Computed values

| formula | space group | case | theory | energy of formation [eV] |
|---|---|---|---|---|
| Co14FeGe | P4/mmm, no. 123 | neutral Fe vacancy defect (v_{Fe}), at the Fe-rich extreme | r2SCAN | 1.77 |